[rVV10] rhombohedral Sc4SeS2 (R-3m): elastic constant C33 = 137.4 GPa, elastic constant C44 = 45.21 GPa, Poisson's ratio (Hill average) = 0.274
[GGA-PBEsol] 2H-SiC: elastic constant C33 = 542.7 GPa, elastic constant C44 = 148.6 GPa, Poisson's ratio (Hill average) = 0.178, Vickers hardness (empirical estimate) = 27.61 GPa, longitudinal speed of sound in a polycrystal = 12.08 km/s, transverse speed of sound in a polycrystal = 7.561 km/s [lab value: SiC (alpha, P63mc): Poisson's ratio = 0.14 (ceramic, 298 K, hot-pressed); SiC (phase not stated): Knoop hardness = 2480 kgf/mm², or 24.32 GPa (nominal value), longitudinal speed of sound = 12.5 km/s (macroscopically isotropic), transverse speed of sound = 7600 m/s, or 7.6 km/s (ceramic, 1.8% porosity)]
[GGA-PBEsol] rhombohedral IrRhNi2Al4 (R-3m): elastic constant C33 = 352.1 GPa, elastic constant C44 = 40.07 GPa, Poisson's ratio (Hill average) = 0.410, longitudinal speed of sound in a polycrystal = 5.382 km/s, transverse speed of sound in a polycrystal = 2.103 km/s, elastic Debye temperature = 304.6 K
[HSE] Co2AlGa2 (P-3m1): elastic constant C33 = 339.2 GPa, elastic constant C44 = 59.09 GPa, Poisson's ratio (Hill average) = 0.296, longitudinal speed of sound in a polycrystal = 5.982 km/s, transverse speed of sound in a polycrystal = 3.220 km/s, elastic Debye temperature = 452.8 K
[HSE] tetragonal CuCo2Al3 (I4/mmm): elastic constant C33 = 223.1 GPa, elastic constant C44 = 135.8 GPa, Poisson's ratio (Hill average) = 0.271, longitudinal speed of sound in a polycrystal = 6.959 km/s, transverse speed of sound in a polycrystal = 3.900 km/s, elastic Debye temperature = 568.8 K
[r²SCAN] hexagonal LaLiGa (P63/mmc): elastic constant C33 = 38.19 GPa, elastic constant C44 = 7.05 GPa, Poisson's ratio (Hill average) = 0.328, longitudinal speed of sound in a polycrystal = 3.404 km/s, transverse speed of sound in a polycrystal = 1.723 km/s, elastic Debye temperature = 200.5 K
[GGA-PBEsol] tetragonal SrLa3Mg4 (P4/mmm): elastic constant C33 = 42.45 GPa, elastic constant C44 = 34.11 GPa, Poisson's ratio (Hill average) = 0.249, longitudinal speed of sound in a polycrystal = 3.799 km/s, transverse speed of sound in a polycrystal = 2.196 km/s, elastic Debye temperature = 231.1 K
[r²SCAN] tetragonal LiMg2AlSe4 (I-4): elastic constant C33 = 60.74 GPa, elastic constant C44 = 26.04 GPa, Poisson's ratio (Hill average) = 0.316, longitudinal speed of sound in a polycrystal = 4.607 km/s, transverse speed of sound in a polycrystal = 2.388 km/s, elastic Debye temperature = 273.6 K
[GGA-PBEsol] rhombohedral V4WC4P (R-3m): elastic constant C33 = 449.6 GPa, elastic constant C44 = 98.27 GPa, Poisson's ratio (Hill average) = 0.317, longitudinal speed of sound in a polycrystal = 7.528 km/s, transverse speed of sound in a polycrystal = 3.895 km/s, elastic Debye temperature = 603.2 K
[GGA-PBEsol] tetragonal Ba6MgAg (I4/mmm): elastic constant C33 = 19.96 GPa, elastic constant C44 = 9.73 GPa, Poisson's ratio (Hill average) = 0.224, longitudinal speed of sound in a polycrystal = 2.378 km/s, transverse speed of sound in a polycrystal = 1.419 km/s, elastic Debye temperature = 129.7 K
[r²SCAN] trigonal Rh2Al2Sn (P-3m1): elastic constant C33 = 254.3 GPa, elastic constant C44 = 57.57 GPa, Poisson's ratio (Hill average) = 0.314, longitudinal speed of sound in a polycrystal = 5.732 km/s, transverse speed of sound in a polycrystal = 2.983 km/s, elastic Debye temperature = 388.6 K
[GGA-PBEsol] β-cristobalite-type GeO2 (I-42d): elastic constant C33 = 47.87 GPa, elastic constant C44 = 18.05 GPa, Poisson's ratio (Hill average) = 0.231, longitudinal speed of sound in a polycrystal = 3.732 km/s, transverse speed of sound in a polycrystal = 2.208 km/s, elastic Debye temperature = 288.4 K [lab value: GeO2 (amorphous): Poisson's ratio = 0.21, transverse speed of sound = 2.21 km/s (290 K); GeO2 (rutile, P42/mnm): longitudinal speed of sound = 8.56 km/s (293 K, Hill average of single-crystal elastic constants, ultrasonic pulse); GeO2 (tetragonal, P42/mnm): Debye temperature = 870 K]
[r²SCAN] rhombohedral KHCl2 (R-3m), cell parameters taken from KHBr2: elastic constant C33 = 15.60 GPa, elastic constant C44 = 2.50 GPa, Poisson's ratio (Hill average) = 0.196, longitudinal speed of sound in a polycrystal = 2.507 km/s, transverse speed of sound in a polycrystal = 1.542 km/s, elastic Debye temperature = 152.8 K
[GGA-PBEsol] hexagonal Zr3PtNiZnAl3 (P-6): elastic constant C33 = 189.0 GPa, elastic constant C44 = 106.7 GPa, Poisson's ratio (Hill average) = 0.285, longitudinal speed of sound in a polycrystal = 5.654 km/s, transverse speed of sound in a polycrystal = 3.102 km/s, elastic Debye temperature = 403.0 K
[r²SCAN] Pd5PbP (P4/mmm): elastic constant C33 = 215.1 GPa, elastic constant C44 = 30.78 GPa, Poisson's ratio (Hill average) = 0.379, longitudinal speed of sound in a polycrystal = 4.303 km/s, transverse speed of sound in a polycrystal = 1.900 km/s, elastic Debye temperature = 252.5 K
[GGA-PBEsol] trigonal Rb3ClBr2 (P-3m1): elastic constant C33 = 20.52 GPa, elastic constant C44 = 11.60 GPa, Poisson's ratio (Hill average) = 0.285, longitudinal speed of sound in a polycrystal = 2.740 km/s, transverse speed of sound in a polycrystal = 1.503 km/s, elastic Debye temperature = 148.0 K
[HSE] ZrNiGa (P63/mmc): elastic constant C33 = 157.4 GPa, elastic constant C44 = 69.11 GPa, Poisson's ratio (Hill average) = 0.334, longitudinal speed of sound in a polycrystal = 5.285 km/s, transverse speed of sound in a polycrystal = 2.640 km/s, elastic Debye temperature = 350.7 K
[HSE] rhombohedral Ba2BiCl (R-3m): elastic constant C33 = 20.76 GPa, elastic constant C44 = 12.54 GPa, Poisson's ratio (Hill average) = 0.271, longitudinal speed of sound in a polycrystal = 2.563 km/s, transverse speed of sound in a polycrystal = 1.437 km/s, elastic Debye temperature = 137.6 K
[GGA-PBEsol] tetragonal K5PtAgO2 (P4/mmm): elastic constant C33 = 68.86 GPa, elastic constant C44 = 8.01 GPa, Poisson's ratio (Hill average) = 0.270, longitudinal speed of sound in a polycrystal = 3.375 km/s, transverse speed of sound in a polycrystal = 1.895 km/s, elastic Debye temperature = 205.3 K
[GGA-PBEsol] tetragonal Nb2Rh2AlSb (I-42d), cell parameters taken from Nb2Rh2InSb: elastic constant C33 = 217.4 GPa, elastic constant C44 = 71.97 GPa, Poisson's ratio (Hill average) = 0.300, longitudinal speed of sound in a polycrystal = 5.444 km/s, transverse speed of sound in a polycrystal = 2.912 km/s, elastic Debye temperature = 361.9 K
[HSE] Sc3O (P63/mcm): elastic constant C33 = 211.2 GPa, elastic constant C44 = 61.27 GPa, Poisson's ratio (Hill average) = 0.231, longitudinal speed of sound in a polycrystal = 6.938 km/s, transverse speed of sound in a polycrystal = 4.105 km/s, elastic Debye temperature = 513.8 K
[GGA-PBEsol] trigonal Ni7AuSn8 (P-3m1): elastic constant C33 = 214.9 GPa, elastic constant C44 = 76.63 GPa, Poisson's ratio (Hill average) = 0.321, longitudinal speed of sound in a polycrystal = 4.546 km/s, transverse speed of sound in a polycrystal = 2.335 km/s, elastic Debye temperature = 300.3 K
[GGA-PBEsol] hexagonal InGaO3 (P63/mmc): elastic constant C33 = 278.1 GPa, elastic constant C44 = 92.45 GPa, Poisson's ratio (Hill average) = 0.320, longitudinal speed of sound in a polycrystal = 6.567 km/s, transverse speed of sound in a polycrystal = 3.381 km/s, elastic Debye temperature = 498.3 K
[r²SCAN] Ca7Sb3O2 (I4/mmm): elastic constant C33 = 53.57 GPa, elastic constant C44 = 35.75 GPa, Poisson's ratio (Hill average) = 0.258, longitudinal speed of sound in a polycrystal = 4.875 km/s, transverse speed of sound in a polycrystal = 2.784 km/s, elastic Debye temperature = 318.2 K